crystal & symmetry & method & remark & bulk modulus K [GPa] \\
\hline
ordered MgGeS$_{1.5}$Te$_{1.5}$ & Cm & MACE-MPA-0 (machine-learned potential) & doubtful: it relaxed to a cell whose proportions differ from the given one's by over 8% & 25 \\
ordered AuCuAl$_{1.5}$In$_{0.5}$Te$_{4}$ & C2 & PET-OMat-S (machine-learned potential) & - & 47 \\
MoW$_{4}$Nb$_{3}$ & P4mm & DFT (PBEsol) & - & 258 \\
AlScGa$_{2}$O$_{6}$ & R3 & DFT (PBEsol) & - & 211 \\
Nb$_{2}$Zr$_{2}$CN$_{3}$ & R3m & SevenNet-0 (machine-learned potential) & - & 272 \\
Al$_{2}$BiBO$_{6}$ & C2 & DFT (PBEsol) & - & 92 \\
SnIn$_{2}$CdAsP$_{3}$ & Cm & PET-OMat-S (machine-learned potential) & - & 54 \\
ordered Mg$_{0.5}$Zn$_{0.5}$Hf$_{0.5}$Zr$_{0.5}$ & P4mm & PET-OMat-S (machine-learned potential) & - & 69 \\
Ca$_{4}$Zn$_{2}$N$_{2}$BiSb & Pm & DFT (PBEsol) & - & 53 \\
Ni$_{4}$PtZr & F$\bar{4}$3m & DFT (PBEsol) & - & 227 \\
ordered Tl$_{2}$Cd$_{0.5}$Hg$_{0.5}$Se$_{2}$ & P2/m & r2SCAN meta-GGA & - & 16 \\
ordered ZrSnS$_{0.5}$Se$_{3.5}$ & P3m1 & PET-OMAD-S+D3(BJ) (machine-learned potential) & - & 43 \\
Cu$_{9}$ScCa$_{2}$ & C2/m & MACE-MPA-0 (machine-learned potential) & - & 79 \\
NbAl & P4/nmm & DFT (PBEsol) & - & 133 \\
Ga$_{3}$In$_{4}$Te$_{6}$Se & P$\bar{1}$ & MACE-MPA-0 (machine-learned potential) & - & 38 \\
SnSi$_{6}$C & Cm & DFT (PBEsol) & - & 97 \\
cesium tantalum chloride (Cs$_{2}$TaCl$_{6}$) & P$\bar{3}$m1 & DFT (PBEsol) & - & 14 \\
Ru2CoNi & P-6m2 & DFT (PBEsol) & - & 288 \\
CdZn2HgS3Se & P1 & Stillinger-Weber (force field) & - & 71 \\
Y$_{5}$LaP$_{2}$As$_{4}$ & C2/m & PET-OMat-S (machine-learned potential) & - & 74 \\
In3Se4 & P-43m & SevenNet-l3i5 (machine-learned potential) & - & 19 \\
IrNb$_{8}$ & Fmmm & PET-OMAD-S (machine-learned potential) & - & 172 \\
Mo$_{5}$NbTa$_{2}$ & I4/mmm & DFT (PBEsol) & - & 252 \\
CuCo$_{3}$ & Pmmn & EAM (force field) & - & 172 \\